clean (0001) surface of β-Si$_3$N$_4$, Si atom (in H6NSi3; bonded to 2 H and N, and to N of the surface; Si-N 1.72 Å, Si-surface N 1.69 Å) of reacted trisilylamine (split into H6NSi3 (on N and Si) and 3 × H (on Si)), adsorbed at a surface density of 0.67 × 10¹⁴ per cm² / HSE06 ΔSCF on r2SCAN+rVV10 geometries (remark: not checked against measurements; the surface is metastable, as it has a lower form; other products may be lower) / core-level Si 2p3/2 binding-energy shift (relative to Si bonded to 3 H and N in gaseous SiH3(NSi2H6)): 0.88 eV
Si(100)(2×1) with 0.5 ML OH and 0.5 ML H paired on each dimer, with OH confined to one side of the row, Si atom (bonded to 2 F, and to O of the surface) of intact adsorbed SiF2, adsorbed at a surface density of 0.85 × 10¹⁴ per cm² / HSE06 ΔSCF on r2SCAN+rVV10 geometries (remark: not checked against measurements; the surface is metastable, as it has a lower form; at best metastable, as a reacted form is lower) / core-level Si 2p3/2 binding-energy shift (relative to Si bonded to 2 F in gaseous SiF2): -3.64 eV
Ir(111) slab with a p(2×2) array of O adatoms in threefold fcc positions (¼ monolayer), Si atom (in C4H12N2Si; bonded to 2 N, and to O and Ir of the surface) of reacted SiH2(NMe2)2 (split into C4H12N2Si (on Ir and O), H (on O) and H (on Ir)), adsorbed at a surface density of 0.98 × 10¹⁴ per cm² / PBEsol ΔSCF on r2SCAN+rVV10 geometries (remark: not checked against measurements; other products may be lower) / core-level Si 2p3/2 binding-energy shift (relative to Si bonded to 2 H and 2 N in gaseous SiH2(NMe2)2, after adding the adsorbate-free surface's work function): 0.25 eV
OH-terminated amorphous HfO$_2$ (6.7 OH nm⁻²), Si atom (bonded to 2 F, and to O of the surface) of intact adsorbed SiF2, adsorbed at a surface density of 0.84 × 10¹⁴ per cm² / HSE06 ΔSCF on r2SCAN+rVV10 geometries (remark: not checked against measurements; one small patch, and a learned potential made the glass) / core-level Si 2p3/2 binding-energy shift (relative to Si bonded to 2 F in gaseous SiF2): -3.52 eV
Ru(0001) surface with a 1/4 ML p(2×2) oxygen adlayer in hcp hollow sites, Si atom (in Cl3Si; bonded to 3 Cl, and to O of the surface) of the adsorbed product of the step Si2Cl6 → SiCl3* + SiCl3* (SiCl3 = trichlorosilyl), adsorbed at a surface density of 0.99 × 10¹⁴ per cm² / PBEsol ΔSCF on r2SCAN+rVV10 geometries (remark: not checked against measurements; the product may have lower forms) / core-level Si 2p3/2 binding-energy shift (relative to Si bonded to 3 Cl and Si in gaseous Si2Cl6, after adding the adsorbate-free surface's work function): -1.55 eV
(100)-oriented Si$_{0.5}$Ge$_{0.5}$ in the 2×1 dimer reconstruction with one chemisorbed Cl at every dimer atom, Si atom (in SiH3; bonded to 3 H, and to Cl of the surface) of reacted Si2H6 (split into ClH3Si (with Cl from the slab, with no bond to the surface) and SiH3 (on Ge)), adsorbed at a surface density of 0.82 × 10¹⁴ per cm² / PBEsol ΔSCF on r2SCAN+rVV10 geometries (remark: not checked against measurements; one random arrangement of the alloy; other products may be lower) / core-level Si 2p3/2 binding-energy shift (relative to Si bonded to 3 H and Si in gaseous Si2H6): 0.13 eV
hydroxylated anatase TiO2(001), with 4.7 terminal OH per nm², Si atom (in Cl5Si2; bonded to 2 Cl and Si, and to O of the surface) of the adsorbed product of the step O-H* + Si2Cl6 → O-Si(SiCl3)Cl2* + HCl (SiCl3 = trichlorosilyl), coverage 0.78 per nm² / PBEsol ΔSCF on r2SCAN+rVV10 geometries (remark: not checked against measurements; the real surface's full reconstruction is left out; the product may have lower forms) / core-level Si 2p3/2 binding-energy shift (relative to Si bonded to 3 Cl and Si in gaseous Si2Cl6): -1.46 eV
adsorbate-free Cu(100), Si atom (in Cl3Si; bonded to 3 Cl, and to Cu of the surface) of reacted SiCl4 (split into Cl3Si (on Cu) and Cl (on Cu)), adsorbed at a surface density of 0.99 × 10¹⁴ per cm² / PBEsol ΔSCF on r2SCAN+rVV10 geometries (remark: not checked against measurements; other products may be lower) / core-level Si 2p3/2 binding-energy shift (relative to Si bonded to 4 Cl in gaseous SiCl4, after adding the adsorbate-free surface's work function): -3.80 eV
hydroxyl-terminated wurtzite ZnO(0001) with bridging OH at a surface density of 5.6 nm⁻², Si atom (bonded to N and 3 C) of intact adsorbed SiMe3(NMe2), adsorbed at a surface density of 0.92 × 10¹⁴ per cm² / r2SCAN ΔSCF on r2SCAN+rVV10 geometries (remark: not checked against measurements; the slab has an unscreened polarization field; a bond of the surface opens) / core-level Si 2p3/2 binding-energy shift (relative to Si bonded to N and 3 C in gaseous SiMe3(NMe2)): -0.97 eV / initial-state part of the Si 2p3/2 shift (relative to Si bonded to N and 3 C in gaseous SiMe3(NMe2)): 0.17 eV / final-state (screening) part of the Si 2p3/2 shift (relative to Si bonded to N and 3 C in gaseous SiMe3(NMe2)): -1.14 eV
bare monoclinic ZrO2(-111), Si atom (in Cl3Si; bonded to 3 Cl, and to Zr of the surface) of the adsorbed product of the step SiCl3* → SiCl2* + Cl* (earlier: Si2Cl6 dissociates at its bond to SiCl3; SiCl3 = trichlorosilyl), coverage 0.75 per nm² / PBEsol ΔSCF on r2SCAN+rVV10 geometries (remark: not checked against measurements; the product may have lower forms) / core-level Si 2p3/2 binding-energy shift (relative to Si bonded to 3 Cl and Si in gaseous Si2Cl6): -2.66 eV